TiAt2Br (Amm2) / r²SCAN+rVV10 shifted to the HSE06 gap / computed onset above band gap: 0.15 eV / onset of direct absorption at 10 per μm: 2.46 eV / direct absorption at 589 nm: 1.9 per μm / efficiency of an ideal solar cell 0.5 μm thick by direct absorption: 25.3 %
GdTa4O12 (Pm) / r²SCAN / bulk over shear modulus: 1.63 / longitudinal sound speed: 5.22 km/s / transverse sound speed: 3.03 km/s / mean sound speed: 3.37 km/s / Debye temperature: 419 K / minimum lattice thermal conductivity: 1.1 W/(m K)
CsSrNp2O7 (C2/m) / r²SCAN+U / mean Bader charge (Cs): 0.90 e / mean Bader charge (Sr): 1.65 e / mean Bader charge (Np): 2.75 e / mean Bader charge (O): -1.15 e
VFe6Ge (P4/mmm) / r²SCAN / states at the Fermi level per eV per atom of its element (V 3d): 0.42 / states at the Fermi level per eV per atom of its element (Fe 3d): 0.82 / states at the Fermi level per eV per atom of its element (Ge 4s): 0.038 / states at the Fermi level per eV per atom of its element (Ge 4p): 0.20
Cs2(O2)Br (C2/m) / r²SCAN+rVV10 / field gradient Vzz (Cs): -2.98 ×10²¹ V/m² / field gradient's asymmetry (Cs): 0.36 / quadrupole coupling size (Cs): 0.247 MHz / highest NQR line (Cs): 0.052 MHz / field gradient Vzz (Br): 0.52 ×10²¹ V/m² / field gradient's asymmetry (Br): 0.28
Y2C2Te (C2/c) / r²SCAN / electrons per atom (filled shells, Te 5p): 4.6 / band centre from the Fermi level (filled shells, Te 5p): -3.23 eV
Ag2SnSbTe4 (P2/m) / r²SCAN+rVV10 / nearest neighbours (Ag–Te): 2.96 Å / nearest neighbours (Sb–Te): 3.07 Å / nearest neighbours (Sn–Te): 3.07 Å
La4SnCSb (Cmcm) / r²SCAN / quadrupole coupling size (Sb): 87.2 MHz / highest NQR line (Sb): 24.2 MHz
Hf3As (C2/c) / r²SCAN / electrons per atom (filled shells, Hf 5d): 3.1 / band centre from the Fermi level (filled shells, Hf 5d): -1.93 eV / electrons per atom (filled shells, As 4s): 1.4 / band centre from the Fermi level (filled shells, As 4s): -12.34 eV / electrons per atom (filled shells, As 4p): 3.7 / band centre from the Fermi level (filled shells, As 4p): -4.54 eV
C17H11NO (P-1) / r²SCAN+rVV10 shifted to the HSE06 gap / computed onset above band gap: 0.05 eV / onset of direct absorption at 10 per μm: 2.99 eV / direct absorption at 589 nm: 0.00 per μm / efficiency of an ideal solar cell 0.5 μm thick by direct absorption: 5.5 %
BaZrSe2S (P4/mmm) / r²SCAN+rVV10 / energy of formation: -1.95 eV per atom
Na2PbGeCl6 (R3) / r²SCAN shifted to the HSE06 gap with spin–orbit coupling / onset of direct absorption at 1 per μm: 3.59 eV / computed onset above band gap: 0.04 eV / onset of direct absorption at 10 per μm: 4.00 eV / direct absorption at 589 nm: 0.00 per μm / efficiency of an ideal solar cell 0.5 μm thick by direct absorption: 0.8 %
SrCa14La (P4/mmm) / r²SCAN / log moment slope with log volume: 0.88 / hydrostatic bulk modulus: 17.6 GPa
ScMgPdAl (F-43m) / r²SCAN / reflectance (450 nm): 38 % / reflectance (550 nm): 45 % / reflectance (633 nm): 59 % / reflectance (650 nm): 58 %
half-Heusler HfRuSb / r²SCAN / wavelength (dip in reflectance): 570 nm / reflectance (dip in reflectance): 21 %
ZnGa2TeS3 (P1) / r²SCAN / volume: 23.4 Å³ per atom
LaTe2 (Immm) / r²SCAN+rVV10 shifted to the HSE06 gap / computed onset above band gap: 0.56 eV / onset of direct absorption at 10 per μm: 1.93 eV / direct absorption at 589 nm: 10 per μm / efficiency of an ideal solar cell 0.5 μm thick by direct absorption: 7.9 %
Fe2(SeO3)3 (P63/m) / r²SCAN+U / net moment: 0.00 μB per atom
KTl2BiCl6 (R3) / HSE / computed band gap: 4.48 eV
MgPt2Zn (I4/mmm) / r²SCAN / interband ε2 (0.5 eV): 27 / interband ε2 (0.75 eV): 12 / interband ε2 (1 eV): 10 / interband ε2 (1.25 eV): 13 / interband ε2 (1.5 eV): 17 / interband ε2 (2 eV): 15
YAl2CmO6 (Imm2) / r²SCAN shifted to the HSE06 gap / refractive index at 589 nm (along a): 2.01 / refractive index at 589 nm (along b): 1.99 / refractive index at 589 nm (along c): 2.03
SrBiCuTe3 (P21/m) / r²SCAN+rVV10 / nearest neighbours (Cu–Te): 2.60 Å / nearest neighbours (Bi–Te): 3.10 Å / nearest neighbours (Sr–Te): 3.33 Å
Dy2Mo3O10(SeO3)2·H2O (P21/m) / r²SCAN / electron density of states mass: 6.6 m_e / effective density of conduction states at 300 K: 4.3e+20 per cm³ / distance to the next conduction band: 0.00 eV / hole mass: 4.7 m_e / hole density of states mass: 4.2 m_e / effective density of valence states at 300 K: 2.1e+20 per cm³
K2Bi2O5 (P1) / r²SCAN / mean electron mass: 2.00 electron masses